Q: What does DFT (r2SCAN) give for the B20 CoSi (201) surface in P2₁3, cubic (without spin polarization)?
A: The work function Φ is 4.89 eV.
Experimentally, CoSi (P213) has a work function of 4.87 eV (polycrystal).

Task: estimate the DFT (r2SCAN) result for the orthorhombic N₂OZr₆ (012) surface in Pnnm, orthorhombic.
Answer: work function Φ 3.13 eV

Q: What does DFT (r2SCAN) give for the A15 GaMo₃ (211) surface?
A: The work function Φ is 4.23 eV.

Task: estimate the DFT (r2SCAN) result for the (40-3) surface of Ti10O13 in C2/m.
Answer: work function Φ 2.48 eV

Task: estimate the DFT (r2SCAN) result for the (110) surface of Ba4ZnO in Cmcm.
Answer: work function Φ 2.31 eV

Q: What does DFT (r2SCAN) give for the orthorhombic Fe₃Zn₅ (221) surface in Cmmm, orthorhombic?
A: The work function Φ is 4.63 eV.

Q: What does DFT (PBEsol) give for the rhombohedral Hf₃O (011̄2) surface in R3̄c, rhombohedral?
A: The work function Φ is 3.71 eV.

Task: estimate the DFT (r2SCAN) result for the hexagonal HoMn₂ (101̄0) surface in P6₃/mmc, hexagonal.
Answer: work function Φ 3.43 eV

Task: estimate the DFT-LDA result for the orthorhombic ScSe₅ (010) surface in Cmcm, orthorhombic.
Answer: work function Φ 5.68 eV

Q: What does DFT (r2SCAN) give for the (101) surface of Pd6Si in Cmcm?
A: The work function Φ is 4.79 eV.

Q: What does DFT (r2SCAN) give for the (112) surface of W2CoB2 in Immm (no spin)?
A: The work function Φ is 4.97 eV.

Q: What does DFT (r2SCAN) give for the monoclinic C₅Ta₂Zr₄ (101̄) surface in C2/m, monoclinic?
A: The work function Φ is 3.54 eV.

Q: What does DFT (r2SCAN) give for the monoclinic Ce₂CoSi₂ (201̄) surface in C2/m, monoclinic?
A: The work function Φ is 2.87 eV.

Task: estimate the r2SCAN+rVV10 result for the tetragonal GePd₈ (100) surface in I4/mmm, tetragonal.
Answer: work function Φ 4.94 eV

Task: estimate the DFT (r2SCAN) result for the tetragonal AgLaSb₂ (103) surface in P4/nmm, tetragonal.
Answer: work function Φ 3.99 eV

Q: What does DFT (r2SCAN) give for the (112) surface of TaNi2 in I4/mmm (no spin)?
A: The work function Φ is 3.80 eV.